Computed values

Compound  Symmetry  Case  observed  Theory  Result
O6 Sr2 Ta1 Ti1  P4/mmm, #123  -  -  PBE+U  density of states within about 0.2 eV of the Fermi energy 0.211 states/eV per atom
Cu2 Ga1 In1 O5  P63/mmc, #194  -  -  PBE  V/N 12.1 A^3/atom
S2 Se2 Ta1 W1  P-6m2, #187  -  -  PBE+D3(BJ)  V/N 19.3 A^3/atom
Hf1 Se1 Te1  P-6m2, #187  -1.5% isotropic strain within the (0001) plane  -  rev-vdW-DF2  cell parameter a 3.686 Å; unit-cell parameter c 13.65 Å; crystal density 7.963 g/cm3; average nearest-neighbor distance 2.788 Å; shortest bond length from Hf to its first coordination sphere 2.705 Å; longest center-to-vertex distance in the Hf coordination polyhedron 2.871 Å
distrontium iridium tetroxide  I4/mmm, #139  -  a = 3.89, c = 12.92 Å (K2MgF4 type)  PBE  cell parameter a 3.955 Å; unit-cell parameter c 12.76 Å; crystal density 7.181 g/cm3; average nearest-neighbor distance 2.137 Å
Co1 Nb1 Pb1  F-43m, #216  (110) plane strained biaxially by +4.5%, remaining dimensions unchanged  -  GW (G0W0 from PBE)  calculated minimum direct energy gap 1.294 eV
niobium diantimonide  C2/m, #12  -  -  SCAN  calculated E_gap 0.00 eV
gold dioxide  Fd-3m, #227  -  -  vdW-DF2  V/N 17.7 A^3/atom